First-principles data

HfZrCN (R3m), substitutional Sn on the Zr site (Sn_{Zr}), substitution level 1/7 by r²SCAN → density of states N(E) averaged over approximately EF ± 0.4 eV 0.238 states/eV per atom
cubic Laves phase ScNi₂, substitutional Lu on the Sc site (Lu_{Sc}), substitution level 1/8 by optB88-vdW → density of states N(E) averaged over approximately EF ± 0.4 eV 0.810 states/eV per atom
SnHfNb₂S₈ (P3m1), neutral Nb self-interstitial (Nbᵢ), supercell of 48 atoms by LDA → density of states N(E) averaged over approximately EF ± 0.4 eV 0.362 states/eV per atom
Ti2HfCN2 (Immm), under -0.8% of biaxial strain in the (100) plane (on the ordered crystal's own axes) by PBEsol → density of states N(E) averaged over approximately EF ± 0.4 eV 0.318 states/eV per atom
W₆Re (C2/m), substitutional vanadium on the W site (next to 2 Re and 6 W), with 8.33% vanadium by r2SCAN+rVV10 → density of states N(E) averaged over approximately EF ± 0.4 eV 0.556 states/eV per atom
TaMo3S8 (P-6m2), N substituting for S (site 4 of 4), 12.5% N by rVV10 → density of states N(E) averaged over approximately EF ± 0.4 eV 0.072 states/eV per atom
RbO₃ (I4/mcm) by PBE+D3(BJ) (remark: doubtful) → density of states N(E) averaged over approximately EF ± 0.4 eV 0.678 states/eV per atom
ordered CdS₀.₅Se₀.₅ (R-3m), substitutional Br on the Se site (Br_{Se}), with 25% bromine by PBE (remark: doubtful) → density of states N(E) averaged over approximately EF ± 0.4 eV 0.096 states/eV per atom
IrCoCuAl₃ (P4mm), substitutional Si on the Al site (Si_{Al}) (next to 4 Cu and 4 Ir), substitution level 1/12 by r²SCAN → density of states N(E) averaged over approximately EF ± 0.4 eV 0.213 states/eV per atom, spin polarization near EF 11.23 %, cell spin magnetic moment 2.208 μB, highest spin moment of any atom 0.808 μB
TaSiC₂ (P6₃mc), substitutional B on the Si site (B_{Si}), substitution level 1/8 by LDA → density of states N(E) averaged over approximately EF ± 0.4 eV 0.333 states/eV per atom
Pd₂SbHg (Fm-3m), neutral Sb vacancy defect (Vac_{Sb}), supercell of 32 atoms by PBEsol → density of states N(E) averaged over approximately EF ± 0.4 eV 0.390 states/eV per atom
Co3Pt2Cu3 (P-4m2), Ag substituting for Pt (next to 8 Co and 4 Cu), 12.5% Ag by PBEsol → density of states N(E) averaged over approximately EF ± 0.4 eV 1.004 states/eV per atom, spin polarization near EF -64.00 %, cell spin magnetic moment 23.23 μB, highest spin moment of any atom 1.751 μB
Cu₄MnCdSn₂S₈ (Amm2) by RPBE → density of states N(E) averaged over approximately EF ± 0.4 eV 0.106 states/eV per atom, spin polarization near EF 2.12 %, highest spin moment of any atom 4.084 μB
HfTi₂NbN₄ (P3m1) by PBE → density of states N(E) averaged over approximately EF ± 0.4 eV 0.398 states/eV per atom
TaMoS₂Se₂ (P-6m2), substitutional As on the Se site (As_{Se}), substitution level 1/8 by rev-vdW-DF2 (remark: doubtful) → density of states N(E) averaged over approximately EF ± 0.4 eV 0.531 states/eV per atom
ordered In₀.₈Ga₀.₂Sb (R3m), neutral Ga self-interstitial (Gaᵢ), supercell of 30 atoms by PBEsol (remark: doubtful) → density of states N(E) averaged over approximately EF ± 0.4 eV 0.136 states/eV per atom